Computed values

tetragonal magnesium cadmium zinc selenide Mg2CdZnSe4 in I-42m by DD-r²SCANH → calculated width of the largest electronic gap close to EF 3.326 eV, calculated electronic gap between occupied and empty levels 3.326 eV
tetragonal intermetallic Ti6FeCo3Zn2 in I4mm by GGA-PBEsol → magnetic moment per atom 0.11 μB/atom
CaNiGa2 in Cmcm, (110) surface, 7.4 Å film by HSE → calculated band gap Eg 0.00 eV
V2Mo in I4/mmm, (110) surface, 12.8 Å film by LDA → WF 5.18 eV